1. monoclinic HfO2 (P21/c), Ta on Hf's site next to Y on Hf's site, charge -1, spin 1/2, about C1 symmetry, nucleus: Hf with 7 O at 2.04 to 2.24 Å, 3.41 Å from the atom with the most spin: DD-PBE0 on HSE06 geometries Voronoi spin population of the atom 0.009 electrons
2. 3C-SiC (F-43m), Ru on Si's site, 3C polytype, charge +1, spin 1/2, about D2d symmetry, nucleus: C with 4 Si at 1.88 to 1.89 Å, 3.63 Å from the atom with the most spin, mean of 4 alike: r2SCAN on HSE06 geometries Voronoi spin population of the atom 0.006 electrons
3. zircon-type hafnium silicate, B–F defect pair (BSi–FO), charge -1, spin 1/2, about Cs symmetry, nucleus: Hf with 7 O at 2.09 to 2.32 Å and 1 F at 2.18 Å, 3.39 Å from the atom with the most spin: PBEsol on HSE06 geometries (remark: this charge is never the stable one) Voronoi spin population of the atom 0.025 electrons
4. HfZrO4 (Pc), Si on Hf's site next to a vacancy of O, polar orthorhombic phase, Hf and Zr in alternate (001) planes, charge +1, spin 1/2, on the O site with 2 Hf and 2 Zr at a mean 2.19 Å, about C1 symmetry, nucleus: Zr with 6 O at 2.06 to 2.27 Å, 3.4 Å from the atom with the most spin: DD-PBE0 on HSE06 geometries (remark: this charge is never the stable one) Voronoi spin population of the atom 0.167 electrons
5. monoclinic ZrO2 (P21/c), Nb on Zr's site next to a vacancy of O, charge -2, spin 1/2, on the O site with 4 Zr at a mean 2.21 Å, about C1 symmetry, nucleus: Zr with 7 O at 2.05 to 2.28 Å, 3.47 Å from the atom with the most spin: HSE06 Voronoi spin population of the atom 0.002 electrons, s contribution to the site's PAW-sphere spin magnetisation 0.002 electrons, d-orbital spin population in the atom's PAW sphere 0.001 electrons
6. diamond cubic silicon (Fd-3m), Sn–Ni defect pair (Sn_Si–Ni_i), charge +1, spin 1/2, about Cs symmetry, nucleus: Ni with 5 Si at 2.26 to 2.38 Å and 1 Sn at 2.52 Å, part of the defect and with the most spin: PBEsol on HSE06 geometries (remark: sensitive to the k-mesh) Voronoi spin population of the atom 0.090 electrons
7. 3C-gallium phosphide, Hg at the Ga position (HgGa), charge 0, spin 1/2, about Cs symmetry, nucleus: P with 4 Ga at 2.36 Å, 7.84 Å from the atom with the most spin, mean of 2 alike: PBEsol on HSE06 geometries (remark: probably depends on the cell's size; sensitive to the k-mesh) Voronoi spin population of the atom 0.019 electrons
8. cubic yttrium oxide (Ia-3), N–vacancy defect pair (NO–VY), charge +1, spin 1/2, on the Y site with 6 O at a mean 2.28 Å, about C1 symmetry, nucleus: Y with 6 O at 2.21 to 2.43 Å and 1 N at 2.87 Å, 2.87 Å from the atom with the most spin: HSE06 Voronoi spin population of the atom 0.007 electrons, s contribution to the site's PAW-sphere spin magnetisation -0.001 electrons, d-orbital spin population in the atom's PAW sphere 0.006 electrons, f-projected spin magnetization within the atom's PAW sphere 0.002 electrons
9. rutile tin dioxide (P42/mnm), Tc at the Sn position (TcSn), charge 0, spin 3/2, about D2h symmetry, nucleus: Sn with 6 O at 2.06 to 2.07 Å, 3.71 Å from the atom with the most spin, mean of 4 alike, the lower in isotropic coupling's size of 2 such: DD-PBE0 on HSE06 geometries Voronoi spin population of the atom 0.003 electrons
10. 2H-aluminum nitride, Ge–Si defect pair (GeAl–SiAl), charge -1, spin 1/2, about Cs symmetry, nucleus: Si with 4 N at 1.68 to 1.81 Å, part of the defect, 3.47 Å from the atom with the most spin: DD-PBE0 on HSE06 geometries (remark: this charge is never the stable one) Voronoi spin population of the atom 0.009 electrons
11. hexagonal La2O3 (P-3m1), Ni on La's site, charge -2, spin 1/2, about C1 symmetry, nucleus: La with 7 O at 2.37 to 2.72 Å and 1 Ni at 3.02 Å, 3.02 Å from the atom with the most spin: HSE06 Voronoi spin population of the atom -0.007 electrons, p contribution to the site's PAW-sphere spin magnetisation -0.001 electrons, d-orbital spin population in the atom's PAW sphere -0.003 electrons, f-projected spin magnetization within the atom's PAW sphere -0.001 electrons